First-principles data

[HSE06 hybrid DFT] H_i near the Si3N4/Al0.25Ga0.75N interfaces (polar faces of Al0.25Ga0.75N), in amorphous Si3N4, 5.4 Å from interface 2 with N-face Al0.25Ga0.75N(000-1), bonded to 1 N in charge state +1 and to 1 Si in charge state -1 (remark: one site in one model): net spin moment, q = 0 = 1 Bohr magnetons, H–Si bond length, the shortest bond of the H atom, in charge state 0 = 1.426 Å, IAO charge of the H atom, charge state 0 = -0.17 e, largest atomic Hirshfeld spin population, on N, charge state 0 = 0.57 Bohr magnetons
[HSE06 hybrid DFT] N_Si at a Si dangling-bond site backed by three C atoms near the SiO2/4H-SiC{0001} interface, in the 4H-SiC, 0.8 Å away from interface 1 with SiO2, Si face (0001) (remark: one site in one model): net spin moment, q = +2 = 0.00 Bohr magnetons, N–C bond length, the shortest bond of the N atom, in charge state +2 = 1.474 Å, IAO charge of the N atom, charge state +2 = 0.10 e
[HSE06 hybrid DFT] vacancy of Mo beside O on S's site in free-standing monolayer 2H-MoS2 (remark: the spin is unsure; may be a broken-symmetry spin state; such sites, shapes and spins missed their lab check): overall spin moment when the charge is 0 = 0.0 Bohr magnetons
[HSE06 hybrid DFT] Si dangling bond (three Si back bonds) near the interface of ZrO2/SiO2/Si(001), 0.7 Å deep in Si, interface 4, bottom Si(001)/SiO2 interface (remark: one site in one model): net spin moment, q = +1 = 0.00 Bohr magnetons, minimum bond length at the Si atom (Si–Si bond), charge state +1 = 2.282 Å, IAO charge of the Si atom, charge state +1 = 0.21 e
[HSE06 hybrid DFT] SiO2 on a Si(111) substrate (model #2), Si dangling bond (backed by three Si, a centre of the Pb family) near the interface, at a depth of 1.1 Å in the Si from interface 2 (remark: one site in one model): net spin moment, q = -1 = 0.00 Bohr magnetons, minimum bond length at the Si atom (Si–Si bond), charge state -1 = 2.36 Å, IAO charge of the Si atom, charge state -1 = -0.29 e
[HSE06 hybrid DFT] missing O atom near the SiO2-on-Si3N4 interface, 2-coordinated site (all Si) in amorphous SiO2, 2.7 Å away from interface 1 (remark: one site in one model): net spin moment, q = 0 = 0.00 Bohr magnetons, minimum Si–Si distance across the vacancy (q = 0) = 2.63 Å
[r2SCAN+rVV10] one H2 molecule on free-standing monolayer 1H-WS2 with two S vacancies, one in each face and as close as they can be, dissociated and chemisorbed (remark: one such state, which may not be the lowest): total m_spin = 0.00 Bohr magnetons
[HSE06 hybrid DFT] H_i near the a-HfO2/a-InGaZn4O7 interface, z = 0.5 Å into a-InGaZn4O7 (z = 0 at interface 2), nearest bonded atoms 1 O at q = +1 and 2 Zn at q = -1 (remark: one site in one model): net spin moment, q = +1 = 0.00 Bohr magnetons, H–O bond length, the shortest bond of the H atom, in charge state +1 = 0.963 Å, IAO charge of the H atom, charge state +1 = 0.38 e
[HSE06 hybrid DFT] O vacancy near the interface of Hf0.5Zr0.5O2/SiO2 on the (001) surface of Si, 4.7 Å into the amorphous Hf0.5Zr0.5O2 from interface 3, the second interface of SiO2 with Hf0.5Zr0.5O2, at a site bonded to 2 Hf + 1 Zr (remark: one site in one model): net spin moment, q = 0 = 0.00 Bohr magnetons, shortest Hf–Zr separation across the vacancy, charge state 0 = 3.57 Å
[HSE06 hybrid DFT] a Si vacancy near the interface of HfO2/SiO2 on Si0.75Ge0.25(001) strained to Si, 7.3 Å into the Si0.75Ge0.25 from interface 1, the upper (001) face of Si0.75Ge0.25 against SiO2, at a site bonded to 2 Ge + 2 Si (remark: one site in one model): net spin moment, q = +1 = 1 Bohr magnetons, minimum Ge–Ge distance across the vacancy (q = +1) = 3.16 Å, largest atomic Hirshfeld spin population, on Si, charge state +1 = 0.48 Bohr magnetons
[HSE06 hybrid DFT] an adatom of Mo on the Se face on free-standing monolayer MoSSe (Janus 2H) (remark: the same atoms are lower as another defect; such sites, shapes and spins missed their lab check): overall spin moment when the charge is +1 = 5 Bohr magnetons, overall spin moment when the charge is 0 = 6 Bohr magnetons, overall spin moment when the charge is -1 = 3 Bohr magnetons
[HSE06 hybrid DFT] substitutional aluminum (Al_In) with additional hydrogen near the a-Al2O3/a-In3GaZn2O8 heterointerface, d_int = 0.1 Å (in a-Al2O3, from interface #1) (remark: one site in one model; its depth differs with its charge): net spin moment, q = +2 = 1 Bohr magnetons, largest atomic Hirshfeld spin population, on O, charge state +2 = 0.66 Bohr magnetons
[HSE06 hybrid DFT] V_O–S complex near the a-SiO2/a-InGaZnO4 interface, model 2, d_int = 1.3 Å (in a-InGaZnO4, from interface #2) (remark: one site in one model; its depth differs with its charge): net spin moment, q = +2 = 0.00 Bohr magnetons, S–O bond length, the shortest bond of the S atom, in charge state +2 = 1.666 Å, IAO charge of the S atom, charge state +2 = 0.20 e
[HSE06 hybrid DFT] O2_Se defect in free-standing single-layer 2H-WSe2 (remark: such sites, shapes and spins missed their lab check): overall spin moment when the charge is 0 = 0.0 Bohr magnetons, overall spin moment when the charge is -1 = 1 Bohr magnetons
[r2SCAN meta-GGA] one Co interstitial in hydrogenated amorphous silicon carbide, a-SiC:H, at 42% H, charge q = 0, average of all cells (remark: the glass is a bond-switching model): total magnetic moment in the initial state of migration = 1 Bohr magnetons, shortest interatomic distance to Co in the initial state of migration = 1.76 Å, E_strain(IS) of the amorphous host, migration = 2.09 eV
[HSE06 hybrid DFT] a Ga dangling bond (backed by two As and one O) with added Cl near the interface of Al2O3 on Ga-terminated GaAs(001), 0.5 Å into the GaAs from interface 2, the lower cation-terminated (001) face of GaAs against Al2O3 (remark: one site in one model): net spin moment, q = 0 = 0.00 Bohr magnetons, Cl–Ga bond length, the shortest bond of the Cl atom, in charge state 0 = 2.219 Å, IAO charge of the Cl atom, charge state 0 = -0.23 e